1. HfTiN [Cmmm], (010) surface, 14.9 Å film: r2SCAN workfunction 3.60 eV
2. Pt5NiGe3Si [Amm2], (010) surface, 6.9 Å film: PBEsol workfunction 4.93 eV
3. α-Sr2VO4 [I4/mmm], (001) surface, 6.3 Å film: r2SCAN workfunction 1.96 eV
4. orthorhombic Ti2GaAl [Pmmm], (110) facet, film thickness 9.3 Å: PBE workfunction 4.28 eV
5. dhcp Au, (0001) facet, film thickness 12.0 Å: PBE workfunction 5.35 eV [measured: Au (Fm-3m): work function = 5.3 eV (approximate value)]
6. hexagonal NbO2 [P63/mmc], two-dimensional structure, 2L: PBE workfunction 7.48 eV
7. BiSb3Se2Te4, neutral antisite Sb on the Se sublattice (next to 1 Bi and 5 Sb) in a sheet, 20 atoms/cell: LAK workfunction 4.95 eV
8. NbMoS4, two-dimensional structure: PBEsol workfunction 6.06 eV
9. Pt, (001) facet, film thickness 4.0 Å: r2SCAN workfunction 5.83 eV [measured: Pt (Fm-3m): work function = 5.4 eV (approximate)]
10. tetragonal NbW2CrP2 [P4mm], (110) facet, film thickness 6.8 Å: PBEsol (remark: doubtful) workfunction 4.66 eV
11. Ni3Sn-type Mg3Cd, (10-11) facet, film thickness 3.7 Å: LDA workfunction 3.62 eV
12. orthorhombic MoB4 [Immm], (110) facet, film thickness 7.6 Å: rev-vdW-DF2 workfunction 5.23 eV
13. CrPtSe4, two-dimensional structure: HSE06 (remark: doubtful: this k-mesh is coarse for a metal) workfunction 6.32 eV
14. trigonal Hf2Zr2CN3 [P-3m1], (11-20) facet, film thickness 7.9 Å: LDA workfunction 3.26 eV
15. WTiTe4, two-dimensional structure: PBE workfunction 4.98 eV
16. orthorhombic Zr3WRu2Si3 [Amm2], (010) facet, film thickness 17.8 Å: BLYP workfunction 3.22 eV
17. PdNi [C2/m], (100) surface, 8.5 Å film: LDA workfunction 5.36 eV
18. hexagonal MgReN2 [P63/mmc], (11-20) facet, film thickness 5.8 Å: PBEsol workfunction 4.33 eV
19. monoclinic Nb5VN3 [Cm], (010) facet, film thickness 13.7 Å: PBE workfunction 3.82 eV
20. HfMoN2 [P-6m2], (11-20) surface, 4.5 Å film: PBE workfunction 3.70 eV
21. CV2, thin film exposing the (10-10) face, ≈10 Å thick, V → Nb substitution at the outermost V sites: PBE workfunction 3.22 eV
22. TiP [P63/mmc], (11-20) surface, 5.2 Å film: PBEsol workfunction 4.39 eV
23. tetragonal IrNiCuAl3 [P4mm], (110) facet, film thickness 6.3 Å: PBE workfunction 4.77 eV
24. tetragonal RuPd4AlI2 [I4/mmm], two-dimensional structure, 1L: LDA workfunction 4.94 eV
25. Ti2SiGe, (100) film, about 7 Å thick (on the ordered crystal's own axes): LDA workfunction 4.18 eV
26. FeSi-type AuBe, (001) facet, film thickness 7.0 Å: PBE workfunction 4.97 eV
27. CoFe, thin film exposing the (110) face, ≈12 Å thick, Fe → Ti substitution at the outermost Fe sites: PBE workfunction 4.21 eV
28. cubic LiMg2Ag [Fm-3m], (110) facet, film thickness 4.7 Å: WC workfunction 3.59 eV
29. L10 PdZn [P4/mmm], (101) facet, film thickness 13.3 Å: PBE workfunction 4.62 eV
30. orthorhombic Ti2CSi [Pmc21], (010) facet, film thickness 9.4 Å: r2SCAN workfunction 4.31 eV
31. WMoN2 [Pmm2], (100) surface, 10.0 Å film: PBEsol workfunction 4.44 eV
32. rhombohedral RuPdSi4 [R-3m], (11-20) facet, film thickness 6.1 Å: PBE workfunction 4.63 eV